Calculated properties

r2SCAN+U gives LiMn2F7 in C2/c an atomic volume of 11.4 Å³/atom.
G₀W₀@r2SCAN (with r2SCAN's spin-orbit coupling added) predicts that Ga2SeS in P-3m1 has a theoretical direct bandgap Eg,dir (G0W0 with SOC) of 2.57 eV and a theoretical energy of the minimum direct gap above Eg in G₀W₀ with SO coupling of 0.01 eV.